{"compound": "silver at the Σ5 (310)[001] symmetric tilt grain boundary in bcc tungsten", "system": "solute on the W site 2.1 Å away from the interface plane, boundary area of 0.79 nm² per solute atom", "method": "DFT-r2SCAN", "remark": "this method missed its lab check", "solute binding energy relative to a substitutional site in bulk W, negative if bound [eV]": -0.61}